Computed values

Task: estimate the PBEsol result for the band of the antisymmetric C-H stretch of CH3 bonded to N (one mode per cell) at the reacting site after the step Ge-H* + Hf(NEtMe)4 → Ge-NEtMe* + HfH(NEtMe)3 on Ge(100)-(2×1), with one H on each dimer atom (1.3 nm² cell) (remark: not checked against measurements; the product may have lower forms).
Answer: IR band intensity per simulation cell (electric field along the surface normal) 3.1 km/mol

Q: What does PBEsol give for the band of the Al-O stretch of OH bonded to Al (mixed with the motion of the slab's own bonds; 2 modes per cell) at the reacting site after the step O-H* + SiMe3(NMe2) → O-SiMe3* + HNMe2 on OH/H-terminated AlN(10-10) (one OH on each surface Al, one H on each surface N) (0.9 nm² supercell) (remark: not checked against measurements; the product may have lower forms)?
A: The IR band intensity per simulation cell (electric field along the surface normal) is 42 km/mol.

Task: estimate the rev-vdW-DF2 result for the band of the symmetric C-H stretch of CH3 bonded to Si (one mode per cell) at the reacting site after the step SiH3CH3(g) → SiH2CH3* + H* (at the two atoms of one dimer (bare Ge and bare Ge)) on otherwise H-covered Si(001)-2×1 (2.4 nm² cell) (remark: not checked against measurements; the product may have lower forms).
Answer: IR band intensity per simulation cell (electric field along the surface normal) 0.1 km/mol

Q: What does r2SCAN+rVV10 give for the band of the bend of CH bonded to two C and Rh (the 2nd highest in wavenumber of 6 such; one mode per cell) at the reacting site before the step C5H5* + H* → CpH (earlier: CpH dissociates at a bond to H) on pristine Rh(111) (1.0 nm² supercell) (remark: not checked against measurements)?
A: The IR band intensity per simulation cell (electric field along the surface normal) is 0.0 km/mol.

Q: What does rev-vdW-DF2 give for the band of the O-H stretch of OH bonded to two Hf (the lower in wavenumber of 2 such; one mode per cell) at the reacting site after the step O-H* + O-MoO2Cl* → (O)2MoO2* + HCl (earlier: MoO2Cl2 binds at O-H and loses Cl as HCl) on hydroxylated (001) surface of monoclinic HfO₂ with 7.6 bridging OH groups per nm² (1.1 nm² supercell) (remark: not checked against measurements; the product may have lower forms)?
A: The IR band intensity per simulation cell (electric field along the surface normal) is 7.6 km/mol.

Task: estimate the PBEsol result for the band of the Ga-O stretch of O bonded to Ga, Hf, In and Zn (mixed with the Zn-O stretch of O bonded to Ga, Hf, In and Zn; one mode per cell) at the reacting site after the step O-HfCl3* + H2O → O-HfCl2(OH)* + HCl (earlier: HfCl4 binds at O-H and loses Cl as HCl) on InGaZnO₄ (amorphous, surface OH: 6.9 nm⁻²) (1.2 nm² supercell) (remark: not checked against measurements; one small patch, and a learned potential made the glass; other bonds also changed, which the equation doesn't show; the product may have lower forms; rough, from few k-points).
Answer: sum of the two in-plane components of the infrared intensity per cell 280 km/mol

Task: estimate the rev-vdW-DF2 result for the band of the Si-O stretch of OH bonded to Hf and Si (one mode per cell) at the reacting site after the step O-HfCl3* + MeNH2 → O-HfCl2(NHMe)* + HCl (earlier: HfCl4 binds at O-H and loses Cl as HCl) on (101) surface of α-cristobalite SiO₂ with 4.9 Q³ silanols/nm² (1.6 nm² supercell) (remark: not checked against measurements; the product may have lower forms).
Answer: IR band intensity per simulation cell (electric field along the surface normal) 61 km/mol

Q: What does PBEsol give for the band of the C-H stretch of CH2 bonded to C and Ir (the lower in wavenumber of 2 such; one mode per cell) at the reacting site after the step ZnEt* → Zn* + Et* (earlier: ZnEt2 dissociates at its bond to Et) on pristine Ir(111) (1.0 nm² supercell) (remark: not checked against measurements; the product may have lower forms)?
A: The IR band intensity per simulation cell (electric field along the surface normal) is 0.3 km/mol.

Task: estimate the PBEsol result for the band of the C-H stretch of CH bonded to two C and Ru (5 modes per cell) at the reacting site after the step O-H* + RuCp2 → O-Ru(C5H5)* + CpH on hydroxylated α-Al2O3(0001), with 15.3 bridging OH per nm² (1.4 nm² cell) (remark: not checked against measurements; the product may have lower forms; rough, from few k-points).
Answer: sum of the two in-plane components of the infrared intensity per cell 70 km/mol

Task: estimate the rev-vdW-DF2 result for the band of the rock of CH3 bonded to N (mixed with the antisymmetric N-C stretch of CH3 bonded to N; the lower in wavenumber of 2 such; 9 modes per cell) at the reacting site after the step O-H* + Hf(NMe2)4 → O-Hf(NMe2)3* + HNMe2 on 4H-SiC(0001) passivated with one OH group per surface silicon (1.0 nm² supercell) (remark: not checked against measurements; an idealized termination; the product may have lower forms).
Answer: IR band intensity per simulation cell (electric field along the surface normal) 27 km/mol

Task: estimate the r2SCAN+rVV10 result for the band of the Si-H stretch of SiH bonded to two Cl and N (one mode per cell) at the reacting site after the step N-H* + SiHCl3 → N-SiHCl2* + HCl on (0001) surface of β-Si₃N₄ bearing 6.0 NH₂ and 6.0 NH per square nanometer (1.5 nm² supercell) (remark: not checked against measurements; the product may have lower forms).
Answer: IR band intensity per simulation cell (electric field along the surface normal) 0.5 km/mol

Q: What does PBEsol give for the band of the skeletal bend at CH bonded to two C and Ru (mixed with the skeletal bend at Ru bonded to two C and 9 Ru; bend of CH bonded to two C and Ru; the higher in wavenumber of 2 such; one mode per cell) at the reacting site before the step C5H5* → C5H4* + H* (earlier: Cp is adsorbed alone) on pristine Ru(0001) (1.0 nm² supercell) (remark: not checked against measurements)?
A: The IR band intensity per simulation cell (electric field along the surface normal) is 0.0 km/mol.

Q: What does r2SCAN+rVV10 give for the band of the Mo-Cl stretch of Cl bonded to Mo (mixed with the W-O stretch of O bonded to Mo and W; one mode per cell) at the reacting site after the step MoO2Cl2 → MoO2Cl* + Cl* on clean (001) surface of WO₃ in the monoclinic phase (1.1 nm² supercell) (remark: not checked against measurements; the product may have lower forms)?
A: The IR band intensity per simulation cell (electric field along the surface normal) is 6.7 km/mol.

Task: estimate the rev-vdW-DF2 result for the band of the O-H stretch of OH bonded to Ga (4 modes per cell) at the reacting site before the step O-H* + SiMe3(NMe2) → O-SiMe3* + HNMe2 on OH/H-terminated GaAs(110) (one OH on each surface Ga, one H on each surface As) (1.4 nm² supercell) (remark: not checked against measurements).
Answer: IR band intensity per simulation cell (electric field along the surface normal) 35 km/mol

Task: estimate the rev-vdW-DF2 result for the band of the Mo-F stretch of F bonded to Mo and W (one mode per cell) at the reacting site before the step WF4* → WF3* + F* (earlier: WF6 dissociates at its bond to F, then the fragment gives F to the face) on bare Mo(110) (1.1 nm² cell) (remark: not checked against measurements).
Answer: IR band intensity per simulation cell (electric field along the surface normal) 1.9 km/mol

Task: estimate the PBEsol result for the band of the umbrella of CH3 bonded to Zn (one mode per cell) at the reacting site after the step Zn(CH3)2(g) + H* → ZnCH3* + CH4(g) (at a surface P atom; with one H on each dimer) on H-covered In₀.₅Ga₀.₅P(001) (2×2) (1.3 nm² supercell) (remark: not checked against measurements; the product may have lower forms).
Answer: IR band intensity per simulation cell (electric field along the surface normal) 0.3 km/mol